Computed values

r2SCAN predicts that KBaVO4 (space group Pnma) has a magnetic moment of 0.0 μB/atom.
r2SCAN gives RbIn(OH)4 (space group I-4) an E_form of -1.3 eV atom⁻¹.
r2SCAN predicts that MoReSi3 (space group P4/nmm) has an E_form of -0.4 eV atom⁻¹.
r2SCAN predicts that LaTc2B2 (space group Fddd) has a magnetic moment of 0.2 μB/atom.